Computed values

## hexagonal TaSi2 (P6_222), vacancy-assisted niobium migration, on the Ta sublattice, in a pair with one Ta vacancy
optB86b-vdW on r²SCAN geometries results
remark: the same calculation in r2SCAN missed its lab check; an upper bound
E_a for diffusion at constant c_v: 5.37 eV

## hydroxylated hexagonal La2O3(0001), with 10.0 OH per nm², surface O atom (bonded to 4 La; 3.1 Å below the adsorbate-free surface's top heavy atom) beside intact adsorbed HCOOH, coverage 0.83 per nm²
r²SCAN on r²SCAN+rVV10 geometries results
remark: one of several forms of this termination; the surface is metastable, as it has a lower form; at best metastable, as a reacted form is lower; a bond of the surface opens; a little less sure, as it converged slowly
Bader charge on core-ionised O, counting the hole's positive charge: -0.85 e

## ZrHfO4 (Pc), carbon–titanium defect pair (C_O–Ti_Hf), polar orthorhombic phase, Hf and Zr in alternate (001) planes, charge -1, spin 1/2, on the O site with 2 Hf and 1 Zr at a mean 2.11 Å, about C1 symmetry, nucleus: O with 2 Hf at 2.04 to 2.15 Å and 1 Zr at 2.15 Å, 2.72 Å from the atom with the most spin
r²SCAN on HSE06 geometries results
remark: this charge is never the stable one; in a test radical the isotropic part was over 25% off the all-electron value
isotropic hyperfine parameter a for ¹⁷O: -20.0 MHz
anisotropic ¹⁷O hyperfine coupling constant b (A∥ = a + 2b): -6.79 MHz

## NaCl (Fm-3m), in tension along [110], other stresses relaxed
RPBE results
remark: not checked against measurements; in r2SCAN an instability sets in before the peak
engineering tensile strain at peak stress: 25 %

## a Ga dangling bond (backed by three N) near the interface of SiO2 on the polar faces of Al0.25Ga0.75N, 0.6 Å into the Al0.25Ga0.75N from interface 1, the metal face, (0001), of Al0.25Ga0.75N against SiO2, total charge 0, reaction: among the atoms of Ga-H + HF, a step that breaks Ga-H and F-H and forms Al-F and H-H
HISS results
remark: one path at one site in one model; a more direct path may be much lower; an end point may not be fully relaxed; the path dips below its start; not checked against measurements
forward activation energy: 0.07 eV

## hexagonal AlN (P6_3mc), cleavage along a (10-10) plane doped with Sb at N sites, wurtzite-type, 1 Sb per 4 planar primitive cells (1.62 at./nm²), electrically neutral cell, fracture through the 1.79 Å gap between atomic planes, Al and N in the outermost layer of each face
r²SCAN results
decohesion energy without relaxation at a separation of 0.25 Å beyond the equilibrium interplanar spacing: 0.514 J m⁻²
decohesion energy without relaxation at a separation of 0.45 Å beyond the equilibrium interplanar spacing: 1.262 J m⁻²
decohesion energy without relaxation at a separation of 0.65 Å beyond the equilibrium interplanar spacing: 2.031 J m⁻²
decohesion energy without relaxation at a separation of 0.9 Å beyond the equilibrium interplanar spacing: 2.870 J m⁻²
decohesion energy without relaxation at a separation of 1.4 Å beyond the equilibrium interplanar spacing: 3.994 J m⁻²
decohesion energy without relaxation at a separation of 2.2 Å beyond the equilibrium interplanar spacing: 4.726 J m⁻²

## amorphous In-Ga mixed oxide with a molar In-to-Ga ratio of 2:1, In atom (bonded to 6 O; 3.16 Å from the defect) at an O vacancy holding one H (charge +1; as H on metal; the missing O was bonded to 2 In and 1 Ga; nearest metals Ga at 1.9 Å, In at 2.3 Å, In at 2.6 Å, In at 3.2 Å and In at 3.4 Å)
LAK on r²SCAN geometries results
remark: such values missed their lab check, which had only other elements; a learned potential made the glass
¹¹⁵In quadrupolar coupling constant C_Q: 300 MHz

## one Re atom on free-standing monolayer 1H-NbS2 with one S vacancy in the upper face, at its deepest site
rev-vdW-DF2 results
out-of-plane position relative to the sheet center plane: 1.13 Å
q_Bader(Re): 0.28 e
Hirshfeld magnetic moment of Re: 0.00 μ_B
net spin moment: 0.0 μ_B
r_min(Re–S): 2.38 Å
r_min(Re–Nb): 2.51 Å

## initially bare 4H-SiC(11-20) after adsorption of 3.7 HCl per nm², in-plane supercell area: 1.07 nm2
rev-vdW-DF2//r²SCAN+rVV10 results
remark: r2SCAN+rVV10 missed its lab check on level shifts
change in the vacuum level from the unmodified surface, with potentials aligned deep in the slab: 0.22 eV

## Ge at the Σ9 (221)[1-10] symmetric tilt grain boundary in fcc Rh, one solute atom per 0.87 nm²
GGA-PBEsol results
remark: the same calculation in r2SCAN missed its lab check
min E_seg vs. substitutional solute in bulk Rh (E_seg < 0: segregation favored): -0.45 eV

## CH2CC(a) → CHCC(a) + H(a) on CoSi2(110)-Co/Si
optB88-vdW//rev-vdW-DF2 results
remark: the same calculation in rev-vdW-DF2 missed its lab check
E_TS − E_IS, with the adsorbed reactant as initial state: 0.80 eV

## clean anatase TiO2(101) surface, surface Ti atom (bonded to 5 O and H; 0.8 Å below the adsorbate-free surface's top heavy atom) beside intact adsorbed SiH3(NiPr2), adsorbed at an areal density of 0.86/nm²
r²SCAN ΔSCF on r²SCAN+rVV10 geometries results
remark: its lab check passed, but had no case like this; less sure, as electrons probably drifted into a level that the hole pulls down; less sure for a transition metal in a compound
Ti 2p3/2 binding energy shift relative to the substrate peak: -0.21 eV
final-state component of the Ti 2p3/2 CLS (referenced to the substrate line): 0.11 eV

## aqueous [Pt(C2H3O2)(OH)3(H2O)2], octahedral, singlet, ligand bound by 1 carboxyl O; ligand, in any protonation state: acetate
ωB97M-V/SMD//B3LYP-D4 with no outer waters results
Wiberg bond order of the Pt–O(carboxyl) bond: 0.34
lowest Pt–hydroxide bond order (Wiberg): 0.55
WBI_max(Pt–OH): 0.61
lowest Pt–H2O bond order (Wiberg): 0.27
highest WBI among the Pt–H2O bonds: 0.30

## α-cristobalite SiO2(101) with 4.9 single silanols per nm², reaction O-H* + POCl3 → O-POCl2* + HCl (first ligand exchange), 1.63 nm² cell
HSE06-D3(BJ)//r²SCAN+rVV10 results
remark: not checked against measurements
pre-reaction adsorption energy (negative = energetically favorable): -0.74 eV
reaction energy after byproduct desorption, relative to the separated reactants: -0.99 eV
energy of the adsorbed products relative to the separated reactants, prior to desorption: -1.35 eV
energy of desorption of the volatile reaction product: 0.36 eV

## initially bare TiN(100), then modified (N replaced by 2 O: 2.8 per nm²), recoil ejection of O from the surface, kick along the outward normal to the O atom, which has 1 O-Ti bond to the surface and is outermost, 0.71 nm² cell at 0 K
r²SCAN results
O–Ti distance (bond to the surface, before recoil): 1.64 Å
pre-kick Bader charge of the kicked O: -0.89 e
average QTAIM charge of the Ti atoms directly bonded to it before the impulse: 1.99 e

## cubic AlSc (Pm-3m), silver-on-scandium substitution (Ag_Sc)
optB86b-vdW on r²SCAN geometries results
remark: not checked against measurements
Ag impurity formation energy, referenced to bulk Ag and bulk Sc: 0.87 eV